DFT results

At the BEEF-vdW on rev-vdW-DF2 geometries level, an ordered monolayer of the sulfonic acid C12H26O3S (R-SO3H → RSO3* + H*, R = dodecyl, H* on a surface anion) on unpassivated (110) face of rutile-structured SnO₂ (2.33 molecules per nm², 1 per cell) (remark: not checked against measurements; sensitive to the slab's thickness) shows a reaction energy per molecule (from the uncoated surface and the gas, negative if favourable) of -3.36 eV.

At the BEEF-vdW on rev-vdW-DF2 geometries level, an ordered monolayer of the alcohol C8H18O (R-OH → RO* + ½ H2, R = octyl) on bare Rh(111) (4.6 molecules per nm², 2 per cell) (remark: not checked against measurements) shows a reaction energy per molecule (from the uncoated surface and the gas, negative if favourable) of -0.44 eV and a work function of the uncoated surface of 5.36 eV.

At the BEEF-vdW on rev-vdW-DF2 geometries level, an ordered monolayer of the phosphonic acid C7H9O3P (R-PO(OH)2 → RPO3H* + ½ H2, R = benzyl) on clean Co(0001) (3.17 molecules per nm², 1 per cell) (remark: not checked against measurements) shows a reaction energy per molecule (from the uncoated surface and the gas, negative if favourable) of -1.45 eV and a work function of the uncoated surface of 5.14 eV.

At the rev-vdW-DF2 level, an ordered monolayer of the phosphonic acid C4H11O3P (R-PO(OH)2 → RPO3H* + H*, R = butyl, H* on a surface anion) on bare tetragonal SrTiO3(001), SrO-ended (4.95 molecules per nm², 3 per cell) (remark: not checked against measurements) shows a reaction energy per molecule (from the uncoated surface and the gas, negative if favourable) of -2.92 eV and a reaction energy per area (from the uncoated surface and the gas, negative if favourable) of -14.5 eV/nm².

At the BEEF-vdW on rev-vdW-DF2 geometries level, an ordered monolayer of the amine C10H6F17N (R-NH2 → RNH2*, R = 1H,1H,2H,2H-perfluorodecyl) on bare β-Ga2O3(010) (2.91 molecules per nm², 2 per cell) (remark: not checked against measurements; the uncoated surface has a lower, rebuilt form) shows a reaction energy per molecule (from the uncoated surface and the gas, negative if favourable) of -2.19 eV.

At the r2SCAN+rVV10 on rev-vdW-DF2 geometries level, an ordered monolayer of the alkene C10H20 (C-H* + R-CH=CH2 → C-CH2CH2R*, R = octyl) on diamond(111) with complete H termination of the top C atoms, one H each (3.65 molecules per nm², 1 per cell) (remark: not checked against measurements) shows a reaction energy per molecule (from the uncoated surface and the gas, negative if favourable) of -0.94 eV.

According to rev-vdW-DF2, an ordered monolayer of the alkene C8H8 (Ge-H* + R-CH=CH2 → Ge-CH2CH2R*, R = phenyl) on Ge(111), with one H on each top Ge atom (4.81 molecules per nm², 2 per cell) (remark: not checked against measurements) has a reaction energy per molecule (from the uncoated surface and the gas, negative if favourable) of -1.41 eV and a reaction energy per area (from the uncoated surface and the gas, negative if favourable) of -6.8 eV/nm².

According to BEEF-vdW on rev-vdW-DF2 geometries, an ordered monolayer of the carboxylic acid C3H6O2 (R-COOH → RCOO* + ½ H2, R = ethyl) on clean Al(111) (4.84 molecules per nm², 1 per cell) (remark: not checked against measurements; a thicker slab binds a little more weakly) has a reaction energy per molecule (from the uncoated surface and the gas, negative if favourable) of -1.76 eV.

According to optB88-vdW on rev-vdW-DF2 geometries, an ordered monolayer of the phosphonic acid C12H24F3O3P (R-PO(OH)2 → RPO3H* + ½ H2, R = 12,12,12-trifluorododecyl) on bare Ir(111) (4.49 molecules per nm², 2 per cell) (remark: not checked against measurements; a thicker slab probably binds a little more strongly) has a reaction energy per molecule (from the uncoated surface and the gas, negative if favourable) of -2.77 eV.

At the BEEF-vdW on rev-vdW-DF2 geometries level, an ordered monolayer of the alcohol C4H10O (R-OH → RO* + H*, R = butyl, H* on a surface anion) on unpassivated (110) face of rutile-structured TiO₂ (3.49 molecules per nm², 2 per cell) (remark: not checked against measurements; sensitive to the slab's thickness; protons moved, so the layer isn't quite the equation's product) shows a reaction energy per molecule (from the uncoated surface and the gas, negative if favourable) of -1.09 eV.

At the BEEF-vdW on rev-vdW-DF2 geometries level, an ordered monolayer of the silanetriol C11H24O3Si (O-H* + R-Si(OH)3 → O-Si(OH)2R* + H2O, R = undec-10-enyl) on hydroxylated α-Al2O3(0001), with 15.3 bridging OH per nm² (5.11 molecules per nm², 1 per cell) (remark: not checked against measurements; the silanes aren't cross-linked) shows a reaction energy per molecule (from the uncoated surface and the gas, negative if favourable) of -0.20 eV.

According to BEEF-vdW on rev-vdW-DF2 geometries, an ordered monolayer of the amine C6H7N (R-NH2 → RNH2*, R = phenyl) on bare GaN(10-10) (4.06 molecules per nm², 2 per cell) (remark: not checked against measurements; protons moved, so the layer isn't quite the equation's product) has a reaction energy per molecule (from the uncoated surface and the gas, negative if favourable) of -1.96 eV.

At the r2SCAN+rVV10 on rev-vdW-DF2 geometries level, an ordered monolayer of the carboxylic acid C5H10O2 (R-COOH → RCOO* + ½ H2, R = butyl) on unfunctionalized ZrN(100) (3.18 molecules per nm², 1 per cell) (remark: not checked against measurements) shows a reaction energy per molecule (from the uncoated surface and the gas, negative if favourable) of -3.58 eV and a work function of the uncoated surface of 2.28 eV.

According to BEEF-vdW on rev-vdW-DF2 geometries, an ordered monolayer of the amine C18H39N (R-NH2 → RNH2*, R = octadecyl) on clean Pt(111) (4.28 molecules per nm², 2 per cell) (remark: not checked against measurements) has a reaction energy per molecule (from the uncoated surface and the gas, negative if favourable) of -1.78 eV and a work function of the uncoated surface of 5.92 eV.

According to optB88-vdW on rev-vdW-DF2 geometries, an ordered monolayer of the amine C18H39N (R-NH2 → RNH2*, R = octadecyl) on bare CoSi2(111), ending in a Si-Co-Si trilayer (4.1 molecules per nm², 2 per cell) (remark: not checked against measurements; not every molecule is bonded to the surface) has a reaction energy per molecule (from the uncoated surface and the gas, negative if favourable) of -2.74 eV.

According to r2SCAN+rVV10 on rev-vdW-DF2 geometries, an ordered monolayer of the phosphonic acid C6H2F5O3P (R-PO(OH)2 → RPO3H* + ½ H2, R = pentafluorophenyl) on clean Mo(110) (3.58 molecules per nm², 2 per cell) (remark: not checked against measurements) has a reaction energy per molecule (from the uncoated surface and the gas, negative if favourable) of -3.31 eV and a work function of the uncoated surface of 4.75 eV.

At the r2SCAN+rVV10 on rev-vdW-DF2 geometries level, an ordered monolayer of the alkyne C10H18 (R-C≡CH → RCC* + ½ H2, R = octyl) on bare NiAl(110) (3.46 molecules per nm², 2 per cell) (remark: not checked against measurements) shows a reaction energy per molecule (from the uncoated surface and the gas, negative if favourable) of -1.88 eV and a work function of the uncoated surface of 4.86 eV.

At the rev-vdW-DF2 level, an ordered monolayer of the carboxylic acid C9H18O2 (R-COOH → RCOO* + ½ H2, R = octyl) on unfunctionalized RuAl(110) (3.19 molecules per nm², 2 per cell) (remark: not checked against measurements; r2SCAN+rVV10's magnetism here may be an artefact) shows a reaction energy per molecule (from the uncoated surface and the gas, negative if favourable) of -1.84 eV, a reaction energy per area (from the uncoated surface and the gas, negative if favourable) of -5.9 eV/nm² and a work function of the uncoated surface of 4.95 eV.

At the r2SCAN+rVV10 on rev-vdW-DF2 geometries level, an ordered monolayer of the thiol C6HF5S (R-SH → RS* + ½ H2, R = pentafluorophenyl) on bare Ru(0001) (2.65 molecules per nm², 1 per cell) (remark: not checked against measurements; a ring has leant over, and binds through its carbons) shows a reaction energy per molecule (from the uncoated surface and the gas, negative if favourable) of -3.08 eV.

According to r2SCAN+rVV10 on rev-vdW-DF2 geometries, an ordered monolayer of the amine C18H39N (R-NH2 → RNH2*, R = octadecyl) on clean wz-ZnO(101̄0) surface (3.98 molecules per nm², 2 per cell) (remark: not checked against measurements) has a reaction energy per molecule (from the uncoated surface and the gas, negative if favourable) of -2.97 eV.

At the BEEF-vdW on rev-vdW-DF2 geometries level, an ordered monolayer of the sulfonic acid C6H6O3S (R-SO3H → RSO3* + ½ H2, R = phenyl) on unfunctionalized TiN(100) (4.48 molecules per nm², 2 per cell) (remark: not checked against measurements) shows a reaction energy per molecule (from the uncoated surface and the gas, negative if favourable) of -2.17 eV and a work function of the uncoated surface of 3.14 eV.

According to optB88-vdW on rev-vdW-DF2 geometries, an ordered monolayer of the carboxylic acid C7H6O2 (R-COOH → RCOO* + ½ H2, R = phenyl) on bare WC(0001), ending in W (3.42 molecules per nm², 1 per cell) (remark: not checked against measurements) has a reaction energy per molecule (from the uncoated surface and the gas, negative if favourable) of -2.31 eV.

At the r2SCAN+rVV10 on rev-vdW-DF2 geometries level, an ordered monolayer of the carboxylic acid C19H38O2 (R-COOH → RCOO* + ½ H2, R = octadecyl) on clean Nb(110) (4.34 molecules per nm², 1 per cell) (remark: not checked against measurements; a carboxylate has bent over, and binds through its carbon too) shows a reaction energy per molecule (from the uncoated surface and the gas, negative if favourable) of -4.84 eV.

According to BEEF-vdW on rev-vdW-DF2 geometries, an ordered monolayer of the alkyne C10H18 (R-C≡CH → RCC* + ½ H2, R = octyl) on clean Ni(111) (3.85 molecules per nm², 1 per cell) (remark: not checked against measurements) has a reaction energy per molecule (from the uncoated surface and the gas, negative if favourable) of -1.64 eV and a work function of the uncoated surface of 5.28 eV.